Calculated properties

| Crystal | Space group | Case | measured | Method | Result |
|---|---|---|---|---|---|
| trigonal AuGa2 | P-3m1 | - | - | PET-OMat-S (machine-learned potential) | E_form -0.13 eV/atom |
| hexagonal ZrSiC2 | P63mc | (0001) in-plane biaxial strain of +2.4% | - | DFT-PBE | directionally averaged hole effective mass (harmonic mean) 0.872 mₑ |
| galena (PbS) | Fm-3m | - | band gap 0.41 eV (bulk) | GW (G₀W₀@PBE) | calculated band gap 0.87 eV |
| tetragonal CsLuCl4 | P42/nmc | - | - | DFT-PBEsol | calculated density 3.190 g cm⁻³; average distance from each atom to its closest neighbor 2.608 Å; lattice parameter a 7.282 Å; cell length c 8.828 Å; avg. NN distance at the Lu site (4 neighbors) 2.424 Å |
| hexagonal InN | P-6m2 | - | - | DFT-PBE | ⟨v_F⟩ 4.010 10⁵ m/s; total energy per atom referenced to the wurtzite (B4) structure 581.8 meV/atom |
| Ge | - | two-dimensional crystal | - | DFT-PBEsol | electron work function 4.62 eV |
| monoclinic ordered Sn0.5Si0.5O2 | P21/c | - | - | HSE06@PBE | calculated minimum direct energy gap 3.983 eV |
| tetragonal GeGa2Te4 | I-4m2 | - | - | rev-vdW-DF2 | density of electronic states g(E) within roughly 0.2 eV on either side of the Fermi level 0.535 states/eV per atom |
| hexagonal CuNi3In2 | P-6m2 | - | - | MACE-MPA-0 (machine-learned potential) | frequency of the lowest Γ-point optical mode (negative values denote imaginary frequencies) 47.76 cm-1 |
| PtNi3GeSi3 | Pm | -3% uniaxial strain along [100] | - | DFT-PBEsol | calculated band gap 0.00 eV |
| cubic Ag2InGe | Fm-3m | - | - | DFT-PBEsol | frequency of the lowest Γ-point optical mode (negative values denote imaginary frequencies) 69.73 cm-1 |
| WC | P63mc | +2% biaxial strain in the (0001) plane, other dimensions held | - | DFT (r2SCAN) | average distance from each atom to its closest neighbor 2.027 Å; shortest C nearest-neighbour distance 2.015 Å; longest C bond length in the first coordination shell 2.082 Å |